Crystal & Symmetry & Method & Result \\
\hline
Cs2SnO3 (cesium stannate) & C2/m, No. 12 & DFT-r2SCAN & ρ 4.89 g/cm^3; energy relative to competing phases 89 meV atom⁻¹; cohesive energy (E_coh) 3.85 eV atom⁻¹ \\
LiBiSiS4 & P4/nbm, No. 125 & DFT-HSE06 & calculated bandgap 1.95 eV \\